PBEsol predicts that Nb on the Co site in delafossite PdCoO<sub>2</sub> [R-3m] (x_Nb = 25%) has a spin polarization near the Fermi level of 7.14 %, a total spin moment per cell of 1.033 Bohr magnetons and a largest atomic spin magnetic moment of 0.148 Bohr magnetons.
HLE17 gives Heusler TiCo<sub>2</sub>Al [Fm-3m] (remark: doubtful: the average over energy may be far from the value at the Fermi level itself, and can even change the other way) a spin polarization near the Fermi level of 75.97 %.
r2SCAN gives Mo substituting for Cr (4-fold site) in MgCr5Se8 [I-4m2] (1 in 10) a spin polarization near the Fermi level of 99.96 %, a total spin moment per cell of 32 Bohr magnetons and a largest atomic spin magnetic moment of 3.862 Bohr magnetons.
r2SCAN predicts that Re on the Ru site in Ca<sub>2</sub>Ru<sub>2</sub>O<sub>7</sub> [Fd-3m] (1-in-8 replacement) has a spin polarization near the Fermi level of -9.69 %.
HSEsol predicts that a neutral V vacancy in LaV2Si2C [P4/mmm] (24-atom cell) has a spin polarization near the Fermi level of -4.52 %, a total spin moment per cell of 5.387 Bohr magnetons and a largest atomic spin magnetic moment of 0.805 Bohr magnetons.
r2SCAN predicts that Ti on the Gd site in GdNiO<sub>3</sub> [R-3c] (1-in-8 replacement) has a spin polarization near the Fermi level of 97.59 %, a total spin moment per cell of 58 Bohr magnetons and a largest atomic spin magnetic moment of 6.759 Bohr magnetons.
LDA predicts that the FeZn<sub>2</sub>(110) surface [I4/mmm] (film 9.1 angstroms in thickness) (remark: doubtful) has a spin polarization near the Fermi level of -26.18 %.
LDA predicts that CrRu<sub>5</sub>Si<sub>4</sub> [P4/mmm] (remark: not the ground state; doubtful) has a spin polarization near the Fermi level of -5.11 %.
HSE06 predicts that Zn on the Fe site (site 2 of 5) in Fe<sub>5</sub>Co [P-3m1] (x_Zn = 10%) has a spin polarization near the Fermi level of -56.47 %, a total spin moment per cell of 29.78 Bohr magnetons and a largest atomic spin magnetic moment of 3.072 Bohr magnetons.
PBEsol gives La on the Am site in AmSb [R-3m] (1-in-14 replacement) a spin polarization near the Fermi level of 6.48 %, a total spin moment per cell of 6.243 Bohr magnetons and a largest atomic spin magnetic moment of 6.226 Bohr magnetons.
r2SCAN predicts that the ScTi<sub>4</sub>In<sub>5</sub>(110) surface [P4/mmm] (film 8.5 angstroms in thickness) (remark: doubtful) has a spin polarization near the Fermi level of 10.80 % and a largest atomic spin magnetic moment of 1.097 Bohr magnetons.
r2SCAN gives Sn on the vanadium site in tetragonal spinel ZnV<sub>2</sub>O<sub>4</sub> (1-in-8 replacement) a spin polarization near the Fermi level of 49.48 %, a total spin moment per cell of 3 Bohr magnetons and a largest atomic spin magnetic moment of 1.732 Bohr magnetons.
PBEsol gives the CeCuOTe(100) surface [P4/nmm] (film 4.0 angstroms in thickness) a spin polarization near the Fermi level of 99.45 % and a largest atomic spin magnetic moment of 0.839 Bohr magnetons.
r2SCAN gives the Hg2CuTi-type Mn<sub>2</sub>CoGe(110) surface (film 6.0 angstroms in thickness) (remark: doubtful: the run may have ended in a false, metastable or unconverged electronic or spin state) a spin polarization near the Fermi level of -13.41 %.
r2SCAN+rVV10 predicts that Mg on the Co site in Heusler FeCo<sub>2</sub>Ge (1-in-16 replacement) (remark: doubtful) has a spin polarization near the Fermi level of -4.20 %.
HSE03 gives the (110) surface of Co2Pt2NiAl [P4mm] (7.6 Å film) (remark: doubtful) a spin polarization near the Fermi level of -26.84 %.
r2SCAN gives the Sc<sub>5</sub>IrIn<sub>4</sub>(110) surface [P4/mmm] (film 6.7 angstroms in thickness) a spin polarization near the Fermi level of -0.26 %.
PBEsol gives neutral antisite Cr on the Al sublattice (14-fold site) in LuCr<sub>4</sub>Al<sub>8</sub> [I4/mmm] (26 atoms/cell) (remark: doubtful: the cells may be in different spin or electronic states, so their differences needn't come from the stated change) a spin polarization near the Fermi level of 1.37 % and a total spin moment per cell of 0.209 Bohr magnetons.
r2SCAN gives the MnNiCu<sub>2</sub>(100) surface [I-4m2] (film 3.6 angstroms in thickness) (remark: doubtful) a spin polarization near the Fermi level of -12.15 %.
r2SCAN gives neutral antisite Hf on the Pd sublattice (site 2 of 5) in HfMnPd<sub>14</sub> [P4/mmm] (32 atoms/cell) a spin polarization near the Fermi level of -6.49 %, a total spin moment per cell of 9.453 Bohr magnetons and a largest atomic spin magnetic moment of 4.104 Bohr magnetons.
vdW-DF2 predicts that MnAu12Ag3 [P4/mmm] has a spin polarization near the Fermi level of -16.78 % and a largest atomic spin magnetic moment of 4.178 Bohr magnetons.
HSE06 gives vanadium on the Ta site in TaPdCu<sub>4</sub> [F-43m] (1-in-4 replacement) a spin polarization near the Fermi level of 2.42 %, a total spin moment per cell of 2.41 Bohr magnetons and a largest atomic spin magnetic moment of 2.500 Bohr magnetons.
SCAN+rVV10 predicts that neutral antisite Cr on the Y sublattice in Y<sub>2</sub>Cr<sub>2</sub>CSi<sub>2</sub> [C2/m] (28 atoms/cell) (remark: doubtful) has a spin polarization near the Fermi level of 11.47 %, a total spin moment per cell of 4.307 Bohr magnetons and a largest atomic spin magnetic moment of 3.605 Bohr magnetons.
HSE06 predicts that the Fe<sub>7</sub>Co(100) surface [I4/mmm] (film 9.9 angstroms in thickness) (remark: doubtful) has a spin polarization near the Fermi level of -56.39 %.